Simulation summary

LAK on r2SCAN geometries run on amorphous indium-zinc oxide (1:1 In:Zn), O atom (bonded to 3 In and 1 Zn; 2.49 Å from the defect) at interstitial H (charge -1; as a hydroxyl; nearest metals Zn at 2.3 Å, In at 2.5 Å, In at 2.6 Å, In at 2.8 Å and In at 2.8 Å) (remark: such values missed their lab check; a learned potential made the glass; metals trap two of the electrons, and in HSE06 such forms are almost never as stable as charge +1; includes a lasting rearrangement of the glass) finished: quadrupole coupling C_Q of ¹⁷O = -1.48 MHz
r2SCAN run on amorphous indium-zinc oxide (1:2 In:Zn), 10 non-hydroxyl O atoms (those within 4 Å of the defect) at interstitial H (charge -1; as a hydroxyl; nearest metals Zn at 2.5 Å, Zn at 2.5 Å, Zn at 2.6 Å, Zn at 2.6 Å and In at 2.7 Å) (remark: not checked against measurements; a learned potential made the glass; it may ionize in a larger cell; metals trap two of the electrons, and in HSE06 such forms are almost never as stable as charge +1; without the cell's charged background, about 0.2 eV higher per unit of positive charge) finished: mean initial-state O 1s binding-energy shift (relative to the same atoms without the defect) = -0.27 eV